Computed values

reaction Ru(Me-amd)* → Ru(CH3NC(CH2)NCH3)* + H* on Ru(10-11), Me-amd: N,N'-dimethylacetamidinate by harmonic transition-state theory on RPBE//rev-vdW-DF2 => decadic logarithm of the forward rate coefficient in s⁻¹ at 200 °C 10.2, decadic logarithm of the forward rate coefficient in s⁻¹ at 300 °C 10.7, decadic logarithm of the forward rate coefficient in s⁻¹ at 400 °C 11.0, base-10 logarithm of the per-site reverse rate constant in s⁻¹ at 300 °C and unit coverages 6.7